Calculated properties

HSE predicts that a 2D form of Bi2Ge2Se5 has a unit-cell edge length a of 4.066 Å, a nearest-neighbor distance averaged over all atoms of 2.826 Å, a thickness between the outermost atoms of 13.47 Å, a d_min(Ge–first shell) of 2.823 Å and a distance from Ge to its farthest first-shell neighbor of 2.841 Å.

GGA-PBEsol predicts that F3H6O3V [R3m] (at 1.5 GPa) has a unit-cell edge length a of 7.116 Å, a length of lattice vector c of 7.705 Å, a density ρ of 2.388 g/cm^3, a nearest-neighbor distance averaged over all atoms of 1.199 Å, a d_min(H–first shell) of 1.010 Å and a distance from H to its farthest first-shell neighbor of 1.010 Å.